First-principles data

With r²SCAN+U, we obtain for MgCoCm2O6 [P21/c] an abs(m_spin) on Co (SOC) of 1.01 μ_B and an absolute local spin moment on curium including SOC of 6.20 μ_B.

Calculations on NaSr₃IrO₆ [R-3c] with r²SCAN yield an abs(m_spin) on Ir (SOC) of 0.72 μ_B.

With r²SCAN, we obtain for Li₂ScPuS₄ [P2/m] an abs(m_spin) on Pu (SOC) of 4.46 μ_B and a spin contribution to the total magnetic moment with SOC of 4.84 μB per formula unit.

Calculations on Tl₄CrI₆ [Cccm] with r²SCAN+U+rVV10 yield an abs(m_spin) on Cr (SOC) of 3.74 μ_B.

With r²SCAN, we obtain for YCoSn [Pnma] an abs(m_spin) on Co (SOC) of 1.63 μ_B.

Calculations on V3Pd2Pt3 [Immm] with r²SCAN yield an abs(m_spin) on V (SOC) of 1.64 μ_B.

Calculations on Ce2UN4 [Pbam] with r²SCAN yield an abs(m_spin) on Ce (SOC) of 0.69 μ_B, an abs(m_spin) on U (SOC) of 0.30 μ_B and a spin contribution to the total magnetic moment with SOC of 1.92 μB per formula unit.

Calculations on LaMnTeO6 [C2/c] with r²SCAN+U yield an abs(m_spin) on Mn (SOC) of 3.36 μ_B and a spin contribution to the total magnetic moment with SOC of 4.00 μB per formula unit.

With r²SCAN, we obtain for Na₂AgPtO₄ [P2/m] an abs(m_spin) on Ag (SOC) of 0.36 μ_B.

Calculations on YbS2Cl2 [P-1] with r²SCAN+rVV10 yield an abs(m_spin) on Yb (SOC) of 0.22 μ_B and a spin contribution to the total magnetic moment with SOC of 0.05 μB per formula unit.

With r²SCAN+rVV10, we obtain for La₂ScSb₂ [P4/mbm] an abs(m_spin) on Sc (SOC) of 0.27 μ_B and a spin contribution to the total magnetic moment with SOC of 0.85 μB per formula unit.

Calculations on Ta₂MnRh [P4/mmm] with r²SCAN yield an abs(m_spin) on Ta (SOC) of 0.18 μ_B, an abs(m_spin) on Mn (SOC) of 3.28 μ_B and a spin contribution to the total magnetic moment with SOC of 2.59 μB per formula unit.

With r²SCAN+U, we obtain for CuNpO4 [P21/c] an abs(m_spin) on Cu (SOC) of 0.68 μ_B and an abs(m_spin) on Np (SOC) of 0.89 μ_B.

With r²SCAN, we obtain for Ti₄NiIr₃ [I4/mmm] an abs(m_spin) on Ti (SOC) of 0.18 μ_B and an abs(m_spin) on Ni (SOC) of 0.36 μ_B.

Calculations on CoTa₄Te₄ [Pbam] with r²SCAN+rVV10 yield an abs(m_spin) on Co (SOC) of 0.00 μ_B.

With r²SCAN+U, we obtain for BaCeI₄ [C2/c] an abs(m_spin) on Ce (SOC) of 1.38 μ_B.

Calculations on Cr₂TiTe₄ [Cm] with r²SCAN yield an abs(m_spin) on Ti (SOC) of 0.93 μ_B, an abs(m_spin) on Te (SOC) of 0.15 μ_B and a spin contribution to the total magnetic moment with SOC of 8.04 μB per formula unit.

With r²SCAN, we obtain for AlAmTeO6 [P-31c] an abs(m_spin) on Am (SOC) of 5.33 μ_B and a spin contribution to the total magnetic moment with SOC of 5.85 μB per formula unit.

Calculations on Ra₂GdTaO₆ [Fm-3m] with r²SCAN yield an abs(m_spin) on Gd (SOC) of 6.81 μ_B and a spin contribution to the total magnetic moment with SOC of 6.97 μB per formula unit.

Calculations on CsCuCmS₃ [Cmcm] with r²SCAN+rVV10 yield an abs(m_spin) on Cu (SOC) of 0.28 μ_B, an absolute local spin moment on curium including SOC of 6.34 μ_B, an abs(m_spin) on S (SOC) of 0.13 μ_B and a spin contribution to the total magnetic moment with SOC of 5.84 μB per formula unit.

Calculations on RbAgSbCl6 [P312] with r²SCAN+rVV10 yield an abs(m_spin) on Sb (SOC) of 0.19 μ_B.

Calculations on copper cobalt tin selenide [I-42m] with r²SCAN yield an abs(m_spin) on Co (SOC) of 2.27 μ_B.

With r²SCAN, we obtain for NiTa₄S₈ [P6₃/mmc] an abs(m_spin) on Ni (SOC) of 1.22 μ_B and a spin contribution to the total magnetic moment with SOC of 1.66 μB per formula unit.

With r²SCAN, we obtain for Pd₃Pt₁₂Ga [P4/mmm] an abs(m_spin) on Pd (SOC) of 0.00 μ_B and an abs(m_spin) on Pt (SOC) of 0.00 μ_B.